With DD-PBE0 + transition-state theory with r2SCAN prefactors, we obtain for V_O in low-density a-InGaZnO<sub>4</sub> (4.75 g/cm³) (168-atom sample no. 8) (remark: a learned potential made the glass; not checked against measurements; corrected for the glass's own relaxation; a lower path may be missing) an activation energy of the defect diffusion coefficient, charge +2, 100–400 °C of 1.60 eV and a log10 of the diffusion prefactor in cm²/s (charge +2, 100 to 400 °C) of -2.1.